Simulation summary

According to r2SCAN-D4/SMD//B3LYP-D4, the reaction of Si(OH)3-OPO(OH)2 (phosphosilicate glass model cluster) with liquid water to break the Si–O bond (extra explicit H2O: 3, medium: pure water, mechanism: associative) (remark: this method missed its lab check; the change with temperature is unreliable) has a common logarithm of the transition-state theory (TST) rate per bond per second in pure water at 80 °C of 6.2 and a common logarithm of the transition-state theory (TST) rate per bond per second in pure water at 160 °C of 7.4.
At the r2SCAN-D4/SMD//B3LYP-D4 level, HF2⁻-mediated W–O bond breaking with NH4⁺ participation in the WO3 model compound WO2(OH)-OWO2OH in water (pathway with the new ligand coordinating to the metal first, 3 additional explicit waters, preformed etchant complex at 1 mol/L) (remark: this method missed its lab check; the change with temperature is unreliable; the metal has fewer neighbors than in many solids, so may react far more easily than its film; the metal may hold too few waters; ωB97M-V's barriers on metals are below measured ones; forms with a further bridge, which can be much lower, were left out) shows a log10 of the pseudo-first-order Eyring rate constant per bond in s⁻¹ at 80 °C and 1 mol/L preassociated etchant of 5.6.